DFT results

| Crystal | Symmetry | Case | Method | Remark | log10 P (permeability in atoms/m/s, T = 100 °C) | log10 P (permeability in atoms/m/s, T = 400 °C) | log10 P (permeability in atoms/m/s, T = 800 °C) |
|---|---|---|---|---|---|---|---|
| AlNi₃ | Pm3̄m | I hopping between interstitial positions, resting configuration: I substitutes for Al and expels it, in I2 gas at 1 bar, ideal dilute solution without compound formation | RPBE + harmonic transition-state theory on rescaled r2SCAN geometries and vibrations | not checked against measurements; run without spin, though r2SCAN would give the crystal moments; the lowest interstitial has a host atom off its site, which may take a high barrier to reach; in the undisturbed crystal it would dissolve less, bind to vacancies much more strongly and perhaps move faster; the small cell strains the interstitial, raising its energy; the small cell strains the saddle, raising its energy; one saddle of the network is mostly a move of host atoms, with an assumed prefactor; reaching this path from the most stable site may cost more | -80.9 | -37.1 | -16.9 |
| B₂Nb | P6/mmm | F hopping between interstitial positions, in the (001) plane, along the fastest direction, HF and H₂ at 1 bar each, hypothetical dilute solid solution with no compound phases | PBEsol + harmonic transition-state theory on rescaled r2SCAN geometries and vibrations | not checked against measurements; the real crystal is probably full of vacancies, unlike this ideal one | -74.3 | -33.5 | -14.6 |
| Al | Fm3̄m | He hopping between interstitial positions, in a 1 bar helium atmosphere, treated as a dilute solid solution with no compound phases | PBEsol + harmonic transition-state theory on rescaled r2SCAN geometries and vibrations | not checked against measurements; rough, as the barrier is comparable to kT | -31.4 | -9.9 | 0.1 |
| Ru | P6₃/mmc | Ar hopping between interstitial positions, highest value over in-plane directions of (001), 1 bar of Ar, hypothetical dilute solution without any compound forming | r2SCAN + harmonic transition-state theory | not checked against measurements; the small cell strains the interstitial, raising its energy; the small cell strains the saddle, raising its energy | -187.8 | -97.3 | -55.4 |
| CV | Fm3̄m | F hopping between interstitial positions, resting configuration: F substitutes for C and expels it, in F₂ gas at 1 bar, ideal dilute solution without compound formation | PBEsol + harmonic transition-state theory on rescaled r2SCAN geometries and vibrations | not checked against measurements; run without spin, though r2SCAN would give the crystal moments; the small cell strains the saddle, raising its energy; a lower path may have been missed | -35.8 | -11.2 | 0.2 |
| Si₂V | P6₂22 | N hopping between interstitial positions, in the (001) plane, along the fastest direction, NH₃ and H₂ at 1 bar each, hypothetical dilute solid solution with no compound phases | r2SCAN + harmonic transition-state theory | not checked against measurements | -20.4 | -1.0 | 8.3 |
| NiSi | Pnma | P hopping between interstitial positions, kick-out configuration with P in place of Si at the energy minimum, transport along the fastest axis [010], 1 bar P2 atmosphere, hypothetical dilute solution with no compound forming | r2SCAN + harmonic transition-state theory | not checked against measurements; the lowest interstitial has a host atom off its site, which may take a high barrier to reach; in the undisturbed crystal it would dissolve less, bind to vacancies much more strongly and perhaps move faster; one saddle of the network is mostly a move of host atoms, with an assumed prefactor; reaching this path from the most stable site may cost more | -29.7 | -8.9 | 0.9 |
| MoN | Pnma | He hopping between interstitial positions, along the fastest direction [010], He pressure of 1 bar, assuming a dilute solution and no compound formation | RPBE + harmonic transition-state theory on rescaled r2SCAN geometries and vibrations | not checked against measurements; the defect's cell may have distorted, which slightly raises its energy | -60.8 | -26.8 | -11.1 |
| Ag | Fm3̄m | N hopping between interstitial positions, at 1 bar N₂, assuming a dilute solution and no compound formation | r2SCAN + harmonic transition-state theory | this method missed its lab check on diffusivities | -33.1 | -10.2 | 0.6 |
| IrSi | Pnma | P hopping between interstitial positions, parallel to [010], the direction of highest diffusivity, in 1 bar PH₃ + 1 bar H₂, treated as a dilute solid solution with no compound phases, at equilibrium P replaces one Si and pushes it off its site | PBEsol + harmonic transition-state theory on rescaled r2SCAN geometries and vibrations | not checked against measurements; the lowest interstitial has a host atom off its site, which may take a high barrier to reach; in the undisturbed crystal it would dissolve less, bind to vacancies more strongly and perhaps move faster; one saddle of the network is mostly a move of host atoms, with an assumed prefactor; one hop wasn't confirmed by a DFT saddle, so a barrier may be higher | -18.9 | -0.5 | 8.1 |
| Al₃Ni₂ | P3̄m1 | N hopping between interstitial positions, in the (001) plane, along the fastest direction, NH₃ and H₂ at 1 bar each, hypothetical dilute solid solution with no compound phases | RPBE + harmonic transition-state theory on rescaled r2SCAN geometries and vibrations | not checked against measurements; the lowest interstitial has a host atom off its site, which may take a high barrier to reach; in the undisturbed crystal it would dissolve less, bind to vacancies more strongly and perhaps move faster; the barrier within one plane is at rougher settings; one hop wasn't confirmed by a DFT saddle, so a barrier may be higher; reaching this path from the most stable site may cost more | -5.9 | 7.0 | 13.2 |
| Al₃Sc | Pm3̄m | Br hopping between interstitial positions, resting configuration: Br substitutes for Al and expels it, in Br₂ gas at 1 bar, ideal dilute solution without compound formation | r2SCAN + harmonic transition-state theory | not checked against measurements; the small cell strains the saddle, raising its energy | -60.6 | -25.8 | -9.6 |